Simulation summary

* monoclinic CuRhCa2 [P2_1/m, #11]: r2SCAN wavelength of the dip in reflectivity 440 nm, reflectance at the dip 46 %
* Sr3Ag2Ge4 [C2/m]: r2SCAN wavelength of the dip in reflectivity 700 nm, reflectance at the dip 40 %
* orthorhombic Al8Ag3Ba3 [Immm, #71]: r2SCAN wavelength of the dip in reflectivity 700 nm, reflectance at the dip 53 %
* orthorhombic Cd2Ba [Imma, #74]: r2SCAN wavelength of the dip in reflectivity 450 nm, reflectance at the dip 52 %
* tetragonal Pd3ZrHf2 [P4/mmm, #123]: r2SCAN wavelength of the dip in reflectivity 400 nm, reflectance at the dip 23 %
* δ-Pu [Fm-3m]: r2SCAN wavelength of the dip in reflectivity 520 nm, reflectance at the dip 65 %
* bcc Nb: r2SCAN wavelength of the dip in reflectivity 550 nm, reflectance at the dip 54 %
* orthorhombic GaRh2Y6 [Immm, #71]: r2SCAN wavelength of the dip in reflectivity 600 nm, reflectance at the dip 53 %
* rhombohedral Pt2RhGe4 [R-3m, #166]: r2SCAN wavelength of the dip in reflectivity 580 nm, reflectance at the dip 46 %
* trigonal Al2Pd2ZrMg [P-3m1, #164]: r2SCAN wavelength of the dip in reflectivity 530 nm, reflectance at the dip 46 %
* rhombohedral ordered YTe0.75S0.25 [R-3m, #166]: r2SCAN+rVV10 wavelength of the dip in reflectivity 480 nm, reflectance at the dip 16 %
* orthorhombic AgNi2Mg6 [Immm, #71]: r2SCAN wavelength of the dip in reflectivity 560 nm, reflectance at the dip 68 %
* hexagonal InAgY [P-6m2, #187]: r2SCAN wavelength of the dip in reflectivity 460 nm, reflectance at the dip 37 %
* tetragonal ordered InTe0.5Se0.5 [I4_1/amd, #141]: r2SCAN+rVV10 wavelength of the dip in reflectivity 660 nm, reflectance at the dip 13 %
* tetragonal AuCuCaSi2 [I-4m2, #119]: r2SCAN wavelength of the dip in reflectivity 620 nm, reflectance at the dip 36 %
* rhombohedral In4ScCaO8 [R3m, #160]: r2SCAN wavelength of the dip in reflectivity 650 nm, reflectance at the dip 4 %